Computed values

Q: What does PBE+D3(BJ) give for tetragonal CuSnO2 (P4mm)?
A: The density of states within about 0.2 eV of the Fermi level is 0.461 states/eV per atom and the mean Fermi velocity is 3.225 10⁵ m/s.

Q: What does PBEsol give for Pd2NiGe2Si (P-4m2) (-3.6% biaxial strain in the (001) plane, other dimensions held)?
A: The density of states within about 0.2 eV of the Fermi level is 0.278 states/eV per atom, the energy relative to the unstrained cell is 48.20 meV/atom and the mean in-plane stress, positive in tension is -16.06 GPa.

Task: estimate the r²SCAN result for CrFeAlSb (P21) (remark: doubtful: the average over energy may be far from the value at the Fermi level itself, and can even change the other way).
Answer: density of states within about 0.2 eV of the Fermi level 0.501 states/eV per atom and spin polarisation near the Fermi level -19.30 %

Task: estimate the MS2 result for NbW2Mo (Cmm2) (-1% biaxial strain in the (010) plane).
Answer: density of states within about 0.2 eV of the Fermi level 0.401 states/eV per atom and mean Fermi velocity 7.570 10⁵ m/s

Task: estimate the SCAN result for hexagonal Na6SiSe (P-6m2).
Answer: density of states within about 0.2 eV of the Fermi level 0.221 states/eV per atom

Q: What does PBEsol give for orthorhombic BiVN2F2 (Cmmm)?
A: The density of states within about 0.2 eV of the Fermi level is 0.440 states/eV per atom, the spin polarisation near the Fermi level is 31.86 % and the largest spin moment on one atom is 0.941 μB.

Task: estimate the LDA result for CsCl-type LuHg (Pm-3m).
Answer: density of states within about 0.2 eV of the Fermi level 0.708 states/eV per atom and mean Fermi velocity 5.155 10⁵ m/s

Q: What does PBE give for HfWO4 (Cmmm) (-3% uniaxial strain along [001])?
A: The density of states within about 0.2 eV of the Fermi level is 0.672 states/eV per atom, the energy relative to the unstrained cell is 6.555 meV/atom and the uniaxial stress, positive in tension is -5.927 GPa.

Q: What does PBE give for rhombohedral ordered Hf0.25Zr0.25Ti0.5N (R3m) (+1% biaxial strain in the (0001) plane)?
A: The density of states within about 0.2 eV of the Fermi level is 0.360 states/eV per atom, the energy relative to the unstrained cell is 3.007 meV/atom and the mean in-plane stress, positive in tension is 4.576 GPa.

Q: What does LDA give for tetragonal CuGaSeTe (P4/mmm)?
A: The density of states within about 0.2 eV of the Fermi level is 0.453 states/eV per atom and the mean Fermi velocity is 7.103 10⁵ m/s.

Q: What does PBE give for rhombohedral CuZnGe2O6 (R3) (remark: doubtful)?
A: The density of states within about 0.2 eV of the Fermi level is 0.459 states/eV per atom and the largest spin moment on one atom is 0.614 μB.

Q: What does PBEsol give for rhombohedral Nb5C2N3 (R-3m) (remark: doubtful)?
A: The density of states within about 0.2 eV of the Fermi level is 0.404 states/eV per atom.

Task: estimate the PBEsol result for WMoO5 (I4mm).
Answer: density of states within about 0.2 eV of the Fermi level 0.395 states/eV per atom

Q: What does AM05 give for tetragonal NaHgCl2 (P4/mmm)?
A: The density of states within about 0.2 eV of the Fermi level is 0.243 states/eV per atom and the mean Fermi velocity is 6.798 10⁵ m/s.

Task: estimate the rev-vdW-DF2 result for hexagonal TaMoSe4 (P-6m2) (+1% uniaxial strain along [11-20]).
Answer: density of states within about 0.2 eV of the Fermi level 0.443 states/eV per atom

Task: estimate the PBE result for trigonal CoZnTe2 (P3m1) (remark: doubtful).
Answer: density of states within about 0.2 eV of the Fermi level 0.562 states/eV per atom and spin polarisation near the Fermi level -20.15 %